The (10-1) face of calcium rhodium niobium oxide (Ca2RhNbO6) (P21/c) (2 O termination above O, from the bulk band edges) was studied in DFT-HSE06, where its IP equals 5.8 eV.

C on the O site in O9P2Te2 (Cc) (Wyckoff site 4a, x = 0.07, y = 0.09, z = 0.17) was studied in r²SCAN with HSE06 band edges (remark: further charges may be stable), where its N_unpaired (q = +4) equals 0.00, its N_unpaired (q = +3) equals 1, its N_unpaired (q = +2) equals 0.00, its N_unpaired (q = 0) equals 2, its N_unpaired (q = -1) equals 1 and its N_unpaired (q = -2) equals 0.00.

Within DFT-HSE06, the (10-1) face of yttrium magnesium hafnium oxide (Y2MgHfO6) (P21/c) (2 O termination above O, from the bulk band edges) is found to have an electron affinity χ of 0.6 eV.

Within DFT-HSE06, F on the Se site in cadmium selenide (CdSe) (P63mc) (Wyckoff site 2b, x = 1/3, y = 2/3, z = 0.44) is found to have a (+1/0) thermodynamic transition level above the valence band edge of 1.54 eV and a donor ionization energy (+1/0) of 0.02 eV.

Zr on the Hf site next to a Li interstitial defect in monoclinic hafnia was studied in DFT-r2SCAN (remark: some electrons of Zr_Hf–Li_i(0) may be the host's own), where its E_bind ((Zr_Hf-Li_i) (q = 0) from Zr_Hf (q = 0) + Li_i (q = 0), energy cost of separating the pair) equals 0.24 eV.

Mn on the Mo site in ClDyMoO4 (C2/m) (at the allowed chemical potentials that minimize its formation energy) was studied in r²SCAN with HSE06 band edges (remark: further charges may be stable), where its formation energy ΔEf with the Fermi level at the center of the bandgap equals 2.85 eV.

S on O's site in rutile GeO2 (P42/mnm) was studied in DFT-HSE06, where its free-to-bound emission linewidth at 300 K (electron capture in charge state +1) equals 0.65 eV.

Within DFT-HSE06, the (001) face of rubidium silver vanadium sulfide (Rb2AgVS4) (Fddd) (Rb termination above 2 S, from the bulk band edges) is found to have an electron affinity χ of 2.6 eV.

The (110) surface of Heusler Co2MnGa (Fm-3m) (ending in Co2MnGa over Co2MnGa) was studied in DFT-r2SCAN, where its mean in-plane tensile surface stress equals 0.4 N/m.

A H vacancy defect in Cl8CsH2Sb (P-1) was studied in r²SCAN+rVV10 with HSE06 band edges, where its E_ZPL (hole capture, initial charge -1) equals 2.23 eV, its lattice relaxation energy for hole capture by the -1 charge state equals 0.50 eV, its average phonon energy for hole capture in charge state -1 equals 22 meV, its lower-bound Huang-Rhys factor for capture of a hole by the defect with charge -1 equals 22.1, its classical energy barrier for hole capture by multiphonon emission at charge -1 equals 1.50 eV and its emission peak energy for radiative hole capture in charge state -1 equals 1.73 eV.

francium beryllium hydride (Fr2BeH4) (Pnma) was studied in DFT-r2SCAN, where its nearest-neighbour Be–H distance equals 1.47 Å and its nearest-neighbour Fr–H distance equals 3.10 Å.

The (100) surface of Rb3MnH5 (I4/mcm) (ending in Rb over 2 H, from the bulk band edges) was studied in DFT-r2SCAN, where its electron affinity χ equals 0.7 eV.

Within DFT-r2SCAN, the (103) face of lanthanum nickel oxide (La16Ni8O33) (I-4) (O (out of 4 O) termination above 4 O and O and, on the other side, 3 O (out of 4 O) termination above 2 O) is found to have a surface energy averaged over both terminations of 1.13 J/m2 and a mean direction-averaged surface stress (tensile positive) of 0.3 N/m.

hexagonal dimanganese phosphide was studied in DFT-r2SCAN, where its magnetization M equals 1.4 μB/atom.

Within DFT-r2SCAN, gallium dissolved at low concentration in barium nickel germanide (BaNi2Ge2) (Pnma) (remark: it replaces Ge) is found to have an E_sol at the solubility limit of 0.12 eV and a volume change of the host lattice of 2.7 Å³ per solute atom.

A Be-on-Li antisite in lithium beryllium phosphide (LiBeP) (P4/nmm) (at the allowed chemical potentials that minimize its formation energy) was studied in r²SCAN with HSE06 band edges, where its formation energy ΔEf with the Fermi level at the center of the bandgap equals 1.33 eV.